First-principles data

Formula	Symmetry	Case	Method	Remark	Result
Ti in place of one Si atom in the top plane of the Si-terminated Mo3Si(110) surface	-	-	RPBE on rescaled rev-vdW-DF2 geometries	the same calculation in rev-vdW-DF2 missed its lab check on pure metals	Ti_Si defect formation energy with chemical potentials from solid Ti and solid Si 1.53 eV; seg. energy (ref. like site at depth 3.2 Å, negative favors this site) 0.49 eV
missing oxygen atom in amorphous In-Ga-Zn oxide with In, Ga and Zn in the atomic ratio 1:3:2	-	N = 168 atoms, sample 7	HSE06 + transition-state theory with r2SCAN prefactors	a learned potential made the glass; not checked against measurements	Arrhenius E_a of defect diffusivity D, charge +2, 100–400 °C 1.33 eV; base-10 logarithm of the diffusivity prefactor D_0 in cm²/s in the +2 charge state, 100–400 °C -1.3
low-density non-crystalline InGaZnO₄ (mass density 4.75 g/cm³)	-	O atom (bonded to 1 In, 1 Ga and 1 Zn; 3.80 Å from the defect) at interstitial H (charge +1; as a hydroxyl; nearest metals Zn at 2.4 Å, Zn at 2.4 Å, Ga at 2.7 Å, In at 2.9 Å and Zn at 3.4 Å)	HSE06 on r2SCAN geometries	such values missed their lab check; a learned potential made the glass	C_Q (e²qQ/h) of ¹⁷O 4.62 MHz
SiHF₃_ads → SiF₃_ads + H_ads step on the Ru/Si-terminated surface of CsCl-type RuSi(110)	-	-	harmonic transition-state theory on rev-vdW-DF2	this method missed its lab check on barriers; a pose with a barely broken bond is lower; the path may rise further; it probably has a faster way to split; only an estimate, as no saddle converged	base-10 logarithm of the forward reaction rate constant in s⁻¹ at 200 °C 11.8; base-10 logarithm of the forward reaction rate constant in s⁻¹ at 300 °C 11.8; base-10 logarithm of the forward reaction rate constant in s⁻¹ at 400 °C 11.9
WF6 adsorbed on bare monoclinic HfO2(001)	-	coverage 0.95 per nm², intact	RPBE-D3//r2SCAN+rVV10	not checked against measurements; the surface is metastable, as it has a lower form; at best metastable, as a reacted form is lower in r2SCAN+rVV10; a bond of the surface opens	E_slab+ads − E_slab − E_ads,free -2.17 eV
the gas-phase ion-pair formation e⁻ + HCOOH → HOCH⁺ + O⁻ + e⁻	-	parent molecule: formic acid	ωB97M-V//ωB97X-D3(BJ)	not checked against measurements	reaction threshold energy from thermochemistry at 0 K 14.90 eV
SiC	F-43m	coherent twin boundary on (111), a rotation twin, with 2×10²⁰ free holes per cm³	DFT-r2SCAN	not checked against measurements	fault energy per unit area -3.1 mJ/m²
O vacancy with added H near the interface of orthorhombic Hf0.5Zr0.5O2(100) on amorphous SiO2	-	d = 0.3 Å from interface 1, in the o-Hf₀.₅Zr₀.₅O₂ region	DFT-HSE06	one site in one model; not checked against measurements	binding energy of H relative to a free H atom (positive if bound), charge state +1 before and after binding 3.57 eV; binding energy of H relative to a free H atom (positive if bound), charge state 0 before and after binding 1.66 eV
free-standing (0001) film of 12 cation layers cut from layered hexagonal (P63/mmc) AlN	-	orientation given in the axes of a 3.3 × 3.3 × 4.1 Å cell, both faces clean	r2SCAN+rVV10	the same calculation in HSE06 missed its lab check; the k-mesh can miss a band edge	ionization energy (IE) from the bulk VBM to the mean vacuum level of the two faces 5.03 eV
rutile TiO₂ with 1 Ti replaced by Al and 1 by Sb in a supercell of 8 formula units	-	lowest-energy arrangement identified, zero stress, space group Cm (No. 8), axes of the ideal rutile cell with a ≤ b	DFT-PBEsol	the same calculation in r2SCAN+rVV10 missed its lab check; functionals disagree on whether it's polar; the cell is polar, so this may be a frozen ferroelectric's response; undoped rutile TiO2 comes out much too soft	soft-mode frequency (E ∥ a) 33 cm⁻¹; frequency of the b-polarised soft phonon 33 cm⁻¹; soft-mode wavenumber along c 33 cm⁻¹; soft-mode fraction of the ionic dielectric constant along a 0.33; Δε_soft/ε_ion along b 0.33; fractional soft-mode contribution to ε_ion along c 0.15
gas-phase EI fragmentation pathway WH₂Cl₂ + e⁻ → WH₂Cl + Cl⁺ + 2e⁻	-	-	ωB97M-V//ωB97X-D3(BJ)	not checked against measurements	reaction threshold energy from thermochemistry at 0 K 17.45 eV
clean (100) surface of TiN	-	C atom (bonded to 4 C) of intact adsorbed tBuCOOH, surface coverage 0.86 nm⁻²	r2SCAN ΔSCF on r2SCAN+rVV10 geometries	not checked against measurements; at best metastable, as a reacted form is lower; the hole is probably overscreened in this small cell	core-level C 1s binding-energy shift (relative to C bonded to 4 C in gaseous tBuCOOH, after adding the adsorbate-free surface's work function) -2.35 eV; final-state (screening) part of the C 1s shift (relative to C bonded to 4 C in gaseous tBuCOOH, after adding the adsorbate-free surface's work function) -1.88 eV
polar orthorhombic (Pca21) ZrO₂ with Si on 6.25% of the cation sites	-	(001) film, equibiaxial strain -2%, one SQS realization, cell contents Zr₃₀Si₂O₆₄	r2SCAN+rVV10	-	effective coordination number (ECN) of Si 4.9; average first-shell bond length of Si 1.735 angstrom; effective coordination number (ECN) of Zr 6.5; average first-shell bond length of Zr 2.122 angstrom; effective coordination number (ECN) of O 3.1; average first-shell bond length of O 2.075 angstrom
reaction PbCl(g) → Pb(g) + Cl(g)	-	-	ωB97M-V//ωB97X-D3(BJ)	not checked against measurements; an atom's spin-orbit lowering may be too small	bond dissociation energy (BDE) at 0 K 3.30 eV
gas-phase dissociative ionization e⁻ + Se(SiMe3)2 → Se(SiMe3)⁺ + SiMe3 + 2 e⁻	-	-	r2SCAN-D4//ωB97X-D3(BJ)	not checked against measurements	reaction threshold energy from thermochemistry at 0 K 11.79 eV
O-vacancy defect near the interface of an amorphous HfO₂ film on amorphous InGaZnO₄	-	site in the amorphous InGaZnO₄ film, 6.5 Å off interface 2, bonds to 1 gallium, 1 indium and 1 zinc	TASK	one site in one model; a metastable level in HSE06; the glass itself may hold the carrier; the same calculation in HSE06 missed its lab check	+1/0 trap level above the valence band edge of amorphous InGaZnO₄ 0.73 eV
wurtzite Al0.75Sc0.25N with B on 8.33% of the cation sites	-	(0001) film at -1% biaxial strain, one quasi-random Al32Sc12B4N48 cell, single domain	r2SCAN+rVV10	not checked against measurements	e33 1.96 C/m2; e31 -0.62 C/m2; e15 -0.34 C/m2; effective piezoelectric stress coefficient e31,f of a clamped film -1.54 C/m2
electron-induced ion-pair dissociation of gaseous GeCl₂(OH₂) into H₂O⁺ and GeCl₂⁻	-	-	ωB97M-V//ωB97X-D3(BJ)	not checked against measurements	reaction threshold energy from thermochemistry at 0 K 11.61 eV
Cu2O	Pn-3m	interstitial Zn	DFT-HSE06	a lower state may be missing; this method missed its lab check on levels	zero-phonon line for hole capture in charge state 0 1.03 eV; reorganisation energy λ for hole capture by a centre of charge 0 0.16 eV; avg. phonon energy (h⁺ capture at q = 0) 45 meV; classical barrier ΔE_b for non-radiative hole capture in the 0 charge state 1.17 eV; E_em (radiative h⁺ capture, initial charge 0) 0.87 eV; 300 K emission peak width (FWHM) for capture of a VBM hole by the 0 charge state 0.24 eV
alpha-quartz silica	P3₂21	magnesium dopant on a silicon site neighboring a nitrogen dopant on an oxygen site, charge -1, spin 1, about C1 symmetry, nucleus: N with 1 Si at 1.76 Å and 1 Mg at 2.12 Å, part of the defect and with the most spin	DD-PBE0 on HSE06 geometries	-	isotropic part of the nitrogen-14 hyperfine tensor 20.1 MHz; axial part b of the ¹⁴N hyperfine interaction (A∥ = a_iso + 2b) -22.2 MHz; ¹⁴N nuclear quadrupole coupling constant -5.64 MHz; net unpaired spin inside the atomic Voronoi polyhedron 1.852 electrons
hcp Co	P63/mmc	Mg migration by the vacancy mechanism, path: the lowest for long-range travel, on Co's site, paired with a vacancy of Co	RPBE	a rival form or path lies close; this method missed its lab check	migration energy E_m at ΔV/V_0 = -1.5% (hydrostatic) 1.016 eV; migration energy E_m at ΔV/V_0 = +1.5% (hydrostatic) 0.955 eV; hopping barrier for (001) biaxial strain of -2% 1.002 eV; hopping barrier for (001) biaxial strain of +2% 0.963 eV; migration energy at -1% strain under uniaxial stress along [100], most favorable orientation 0.950 eV; migration energy at +1% strain under uniaxial stress along [100], most favorable orientation 0.951 eV
AbC AcB-stacked antiparallel bilayer PtS₂	-	stacking read from the bottom up, capitals denote anions, doped in a symmetric double-gate geometry, carrier temperature 300 K, ions clamped, steps taken as upper minus lower vacuum after extrapolating each to halfway between the outermost atomic planes	r2SCAN+rVV10	this method missed its lab check	potential step ΔV at 3×10¹³ cm⁻² hole doping 82.0 mV; potential step ΔV at 1×10¹³ cm⁻² hole doping 90.7 mV; potential step ΔV at 0.3×10¹³ cm⁻² hole doping 94.1 mV; potential step at charge neutrality 95.7 mV; out-of-plane potential step at electron sheet concentration n_s = 0.3×10¹³ cm⁻² 90.9 mV; out-of-plane potential step at electron sheet concentration n_s = 1×10¹³ cm⁻² 81.1 mV
gas-phase reaction ZrEtCl3 → ZrEtCl2 + Cl	-	-	a collision-limit estimate on ωB97M(2)//PBE0-D3(BJ)	not checked against measurements	log10 of an upper bound on the high-pressure rate constant in s⁻¹ at 200 °C -37.8; log10 of an upper bound on the high-pressure rate constant in s⁻¹ at 300 °C -28.3; log10 of an upper bound on the high-pressure rate constant in s⁻¹ at 400 °C -21.6
atomic Cl adsorbed on hydroxylated bixbyite In2O3(111), with 3.4 bridging OH per nm²	-	coverage of 0.56 nm⁻²	r2SCAN+rVV10	not checked against measurements; a self-trapped state could be lower; the gap nearly closes, so it's sensitive to the cell and method	E_slab+ads − E_slab − E_ads,free -1.56 eV; E_ads (vs. ½ Cl₂) -0.25 eV